Computed values

Formula; Symmetry; Functional; Volume [Å³/atom]
Ca2NiO4; Fd-3m; MACE-MPA-0 (machine-learned potential); 13.7
cubic Au1 Sb1; Fm-3m; BEEF-vdW; 24.6
MoCo3Al2; P4/mmm; DFT (PBEsol); 11.6
tetragonal As2 Ba4 O1; I4mm; MACE-MPA-0 (machine-learned potential); 34.0